Simulation summary

Within hybrid DFT (HSE06), LuAsO4 in P21/c is found to have a formation energy per atom of -2.3 eV/atom.
Within HSE06+D3, carbon dioxide-I (at 4 GPa) is found to have an electron effective mass of 0.74 m0.
Within DFT-PBEsol, tetragonal CsRbH$_{2}$Cl$_{4}$ in I422 is found to have a formation energy per atom of -1.4 eV/atom.
C9H9ClN2O2 in P-1 (+2.4% biaxial strain in the (001) plane, other dimensions held) was studied in r2SCAN+D3(BJ), where its calculated smallest direct gap equals 2.787 eV.
Within DFT-PBEsol, monoclinic Na$_{2}$LaInSe$_{4}$ (sodium lanthanum indium selenide) in P2/m is found to have an isotropic aggregate V$_{S}$ of 2.065 km s⁻¹ and a Debye temperature from elastic constants of 231.3 K.
Within DFT-PBEsol, Cr4Mo in R-3m is found to have a formation energy per atom of 0.1 eV/atom.
Within rev-vdW-DF2, monoclinic Sr$_{2}$SOCl$_{2}$ in C2 (remark: doubtful) is found to have a hole eff. mass (directional harmonic avg.) of 1.905 m0.
Within DFT-PBEsol, rhombohedral Fe$_{3}$NiS$_{6}$ (iron nickel sulfide) in R$\bar{3}$ is found to have an a-axis length of 5.695 angstrom, a c-axis lattice parameter of 15.02 angstrom, a D$_{calc}$ of 4.944 g/cm3 and a mean NN distance of 2.190 angstrom.
monoclinic AlGaO$_{3}$ (aluminum gallium oxide) in C2/c (+1.6% biaxial strain in the (001) plane, other dimensions held) was studied in DFT (r2SCAN), where its mean NN distance equals 1.862 angstrom, its smallest first-neighbour distance of gallium equals 1.832 angstrom and its maximum first-shell Ga–neighbour separation r$_{max}$ equals 1.907 angstrom.
monoclinic PdCo$_{2}$Sn$_{4}$ intermetallic in C2/m was studied in DFT (r2SCAN), where its formation energy per atom equals -0.1 eV/atom.
InSb3S2Te4 in Pm (-2% biaxial strain in the (001) plane) was studied in rev-vdW-DF2, where its atomic volume equals 29 A^3/atom.
Within hybrid DFT (HSE06), tetragonal CrGa$_{3}$ intermetallic in I4/mmm (on the lattice of CrAl3) is found to have a density of electronic states g(E) within roughly 0.2 eV on either side of the Fermi level of 0.414 states/eV per atom, a spin polarization P close to the Fermi level of 21.76 % and a maximum site-projected spin moment of 3.631 μB.